## TaWTi2C4 (C2/m, no. 12)
DFT-PBEsol results
E_f: -0.7 eV per atom

## Hf4GaGeC2 (P-6m2, no. 187)
TM results
remark: doubtful: it includes the strain energy of another functional's geometry
E_f: -0.9 eV per atom

## NbW2S3Te2Se (Cm, no. 8)
r²SCAN+rVV10+SOC results
remark: doubtful: it includes the strain energy of another functional's geometry
E_f: -0.7 eV per atom

## Au8Zn2Ga (C2/m)
SOGGA11 results
E_f: -0.1 eV per atom

## Hf5Ta (P-62m)
SevenNet-0 (machine-learned potential) results
remark: doubtful: it relaxed to a cell whose proportions differ from the given one's by over 8%
E_f: 0.1 eV per atom

## CaAs (Fm-3m, no. 225)
MS-PBEl results
E_f: -0.7 eV per atom

## La2Ga2In2O (I4/mmm, no. 139)
DFT-PBEsol results
E_f: -0.9 eV per atom

## MgZr2Mo (P4/mmm, no. 123)
PET-OMat-S (machine-learned potential) results
E_f: 0.0 eV per atom

## Ti2Mo5 (C2/m)
RPA@r²SCAN results
E_f: -0.1 eV per atom

## W4Nb5 (P-3m1, no. 164)
hybrid DFT (HSE06) results
E_f: 0.0 eV per atom

## BaZn2Bi2 (I4/mmm, no. 139)
DFT (r2SCAN) results
E_f: -0.5 eV per atom

## Co4ZnGa3 (R-3m, no. 166)
DFT-PBEsol results
E_f: -0.3 eV per atom

## MoRh8 (I4/mmm)
MS-B86bl results
remark: doubtful: it includes the strain energy of another functional's geometry
E_f: -0.1 eV per atom

## RbAlS2 (Ama2, no. 40)
PET-OMat-S+D3(BJ) (machine-learned potential) results
E_f: -1.4 eV per atom

## C26H16Se2 (P2/c)
r²SCAN+D4 results
E_f: 0.0 eV per atom

## Ga2BN2Sb (P3m1, no. 156)
PET-OMAD-S (machine-learned potential) results
remark: doubtful: it includes the strain energy of another functional's geometry
E_f: -0.1 eV per atom

## MgZrPd (P-62m, no. 189)
SevenNet-l3i5 (machine-learned potential) results
E_f: -0.5 eV per atom

## LaAu4In3 (P4/mmm, no. 123)
TM results
E_f: -0.3 eV per atom

## NiCN2 (nickel cyanamide) (Cmcm, no. 63)
DFT (LDA) results
remark: doubtful: it includes the strain energy of another functional's geometry
E_f: 0.1 eV per atom

## Al2Te2S3 (C2/m, no. 12)
r²SCAN+D3(BJ) results
E_f: -0.6 eV per atom

## Cd3Mg2STe4 (Cm)
OFR2 results
remark: doubtful: it includes the strain energy of another functional's geometry
E_f: -0.7 eV per atom

## LaCr2Ga2 (I4/mmm, no. 139)
DFT-PBEsol results
E_f: -0.1 eV per atom

## Ti4Fe (I4/m, no. 87)
DFT (LDA) results
remark: doubtful: it includes the strain energy of another functional's geometry
E_f: -0.2 eV per atom

## MgScPt4Ga2 (Amm2, no. 38)
optB88-vdW results
remark: doubtful: it includes the strain energy of another functional's geometry
E_f: -0.9 eV per atom